Computed values

freestanding (111)-oriented ZrO2 thin film 6 cation layers thick, cut from the ferroelectric orthorhombic Pca2_1 phase, polar axis c, with 1 × (OH⁻ added on the positive face and H⁺ added on the negative face), doped with 1 Al for Zr and 1 interstitial H per 46 Å² cell, dopants in the outermost cation layer at the polarization's negative face by r²SCAN+rVV10 (remark: this method missed its lab check; includes a lasting rearrangement of the host) => segregation energy from the film's middle (negative if favorable) -1.149 eV per Al
unsupported (100) thin film of β-phase (C2/m) Ga2O3 with a thickness of 6 cation layers, Miller-indexed on a 12.2 × 3.0 × 5.8 Å cell, 2×1 surface supercell, no adsorbates, 1 Al replacing Ga per 35 Å² cell in the outermost cation layer by PBEsol on r²SCAN+rVV10 geometries (remark: the same calculation in r2SCAN+rVV10 missed its lab check) => segregation energy from the film's middle (negative if favorable) 0.286 eV per Al
unsupported (101) nanosheet comprising 6 cationic layers of t-HfO2 (P42/nmc), indexed on a 3.6 × 3.6 × 5.2 Å cell, with 2 H2O taken up on each face, doped with 1 Al for Hf and 1 interstitial H per 45 Å² cell, dopants in the outermost cation layer at the face with the lower vacuum level before doping by LDA on r²SCAN+rVV10 geometries (remark: the same calculation in r2SCAN+rVV10 missed its lab check; the doped film is only metastable; the doped film is only metastable with the dopants in the middle) => segregation energy from the film's middle (negative if favorable) -1.196 eV per Al